Calculated properties

crystal, symmetry, case, theory, remark, result, expt.
CuGa2GeN4, P-6m2, -, PBE, -, density of states within about 0.2 eV of the Fermi level 0.140 states/eV per atom, -
rock salt TiN, -, -, PBE, without LO-TO splitting, highest zone-center phonon 508 cm-1, -
MgSiN2, R-3m, -, r²SCAN, -, mean electronic relative permittivity 4.814, -
rutile SnO2, P42/mnm, +2.4% biaxial strain in the (001) plane, PBE, -, calculated smallest direct gap 0.786 eV, "unstrained SnO2 (rutile, P42/mnm): band gap = 3.59 eV"
NbMnPb, P-62m, -, vdW-DF-cx, doubtful: it includes the strain energy of another functional's geometry, formation energy 0.5 eV/atom, -
GeSiS₂Se₂, C2, "C2 chemical order, 67% hetero-pairs", PET-OMAD-S (machine-learned potential), -, volume 24 Å³/atom, -
ordered Si₂.₅Ge₀.₅C₂, Cm, -, PBEsol, -, lattice constant a 10.79 Å; lattice constant b 3.159 Å; lattice constant c 8.025 Å; density 3.627 g/cm³; mean distance to the nearest neighbour 1.941 Å; β of the conventional cell 119.1 °, -
alpha-CdSO4, Pmn21, +2% biaxial strain in the (100) plane, PBE, -, longest distance from S to its first shell of neighbours 1.515 Å; strain normal to the (100) plane -1.476 %, -
Ru2CoNiSi8, Cm, -, PBEsol, -, volume 14 Å³/atom, -
CoNiSn2, Pmm2, +2.4% uniaxial strain along [100], PBE, -, volume 17 Å³/atom, -
ordered In₀.₇₅Al₀.₂₅P, P3m1, -, PET-OMAD-S (machine-learned potential), -, elastic constant C44 27.29 GPa; Poisson's ratio (Hill average) 0.300; Vickers hardness (empirical estimate) 4.817 GPa; longitudinal speed of sound in a polycrystal 5.114 km/s; transverse speed of sound in a polycrystal 2.735 km/s; elastic Debye temperature 314.8 K, -
TaMoN2, R-3m, -, PET-OMat-S (machine-learned potential), doubtful: it relaxed to a cell whose proportions differ from the given one's by over 8%; without LO-TO splitting, highest zone-center phonon 534 cm-1, -
rhenium molybdenum oxide (Re₂MoO₉), I4/mmm, "I4/mmm chemical order, 67% hetero-pairs", PET-OMat-S (machine-learned potential), -, highest zone-centre vibration of the computed cell 1029 cm⁻¹; energy relative to the P4/mmm order 1.540 meV/atom, -
BiSbSe3, -, "sheet, +4% biaxial strain in its plane", r²SCAN, doubtful, ionization potential 6.1 eV, -
AgCuAl, P3m1, -, MACE-MPA-0 (machine-learned potential), -, elastic constant C44 32.53 GPa; Poisson's ratio (Hill average) 0.338; longitudinal speed of sound in a polycrystal 4.391 km/s; transverse speed of sound in a polycrystal 2.170 km/s; elastic Debye temperature 292.7 K, -
barium strontium titanium oxide (BaSrTi₂O₆), P4mm, -, optB88-vdW, -, electron effective mass 0.61 m_e, -